First-principles data

At the PBEsol ΔSCF on r²SCAN+rVV10 geometries level, a surface W atom (bonded to 10 W, and to S of the adsorbate; 0.1 Å above the adsorbate-free surface's top heavy atom; one of 2 alike) beside intact adsorbed MeSH on bare W(110) (coverage 0.88 per nm²) (remark: its lab check passed, but had no case like this; at best metastable, as a reacted form is lower) shows an E_B(W 4f7/2) (E_F = 0, calibrated to one experimental line) of 31.21 eV and a W 4f7/2 core-level shift with respect to the substrate line of -0.18 eV.